ordered Hf₀.₅Zr₀.₅SnSe₄, isolated sheet, biaxial in-plane strain ε = +1.5% | PET-OMAD-S (machine-learned potential) | total energy per atom referenced to zero strain 3.942 meV per atom | average in-plane stress σ_2D (+ tensile, − compressive) 0.987 N/m
LiH (Fm-3m), +5.4% shear strain between [110] and [001] | DFT-PBE | total energy per atom referenced to zero strain 3.560 meV per atom | shear stress 2.618 GPa